DFT results

When cleavage on the (111) plane of Ir (Fm-3m) (cut between atomic planes 2.22 Å apart) is calculated with DFT-r2SCAN, the rigid separation energy (at a rigid opening of 1.4 Å) is 4.179 J/m², the rigid separation energy (at a rigid opening of 1.9 Å) is 4.697 J/m², the rigid separation energy (at a rigid opening of 2.6 Å) is 4.983 J/m², the rigid separation energy (at a rigid opening of 3.6 Å) is 5.095 J/m² and the rigid separation energy (rigidly separated, far apart) is 5.127 J/m².
We ran RPBE on rescaled r2SCAN geometries on an unsupported (100) film with a thickness of 0.23 nm, made of ZrN (#225) (thickness 1 ML, temperature 300 K, current direction [001]) (remark: not checked against measurements; a slightly lower magnetic state may exist) and found that its ballistic conductance per width is 4.42 G₀/nm, its ballistic conductance per cross-sectional area is 1.49 ×10¹⁵ S/m², its ratio to the bulk's ballistic conductance per area is 1.44 and its ratio to the bulk's conductivity (at the same constant relaxation time) is 0.753.
When interstitial C (C(i)) diffusion in bixbyite Sc2O3 (path: the lowest for long-range travel, charge +4) is calculated with DFT-HSE06 (remark: a rival form or path lies close; not checked against measurements), the lowest principal value of the saddle's elastic dipole less the ground state's orientation average (positive if it expands the crystal) is -9.0 eV, the middle principal value of the saddle's elastic dipole less the ground state's orientation average (positive if it expands the crystal) is 2.7 eV and the highest principal value of the saddle's elastic dipole less the ground state's orientation average (positive if it expands the crystal) is 3.4 eV.
When a Ga atom (bonded to 5 O; 3.23 Å from the defect) at an O vacancy holding one H (charge -1; as H on metal; the missing O was bonded to 2 In and 2 Zn; nearest metals Ga at 1.6 Å, In at 1.6 Å, Zn at 2.1 Å, Ga at 3.2 Å and Zn at 3.4 Å) in amorphous In-Ga-Zn oxide (In:Ga:Zn = 3:1:1) is calculated with DFT-r2SCAN (remark: such values missed their lab check; a learned potential made the glass; it may ionize in a larger cell; metals trap two of the electrons, and in HSE06 such forms are almost never as stable as charge +1), the quadrupole coupling C_Q of ⁷¹Ga is -15.7 MHz and the field-gradient asymmetry η is 0.68.